Calculated properties

We ran PBEsol on ordered W0.75Mo0.25Te2 (Pm) (+3% biaxial (001) strain at constant perpendicular cell length) and found that its density of states within about 0.4 eV of the Fermi energy is 0.346 states/eV per atom.

We ran MS2 on WGeSi (Cm) (uniaxially strained by -4.5% along [010]) and found that its density of states within about 0.4 eV of the Fermi energy is 0.217 states/eV per atom.

When NiOs3Sb3As5 (Pm) ((001) biaxial strain, ε = -3%) is calculated with r2SCAN (remark: doubtful), the density of states within about 0.4 eV of the Fermi energy is 0.240 states/eV per atom.

We ran SCAN on ordered Hf0.375Ti0.625Si (Pm) and found that its density of states within about 0.4 eV of the Fermi energy is 0.351 states/eV per atom.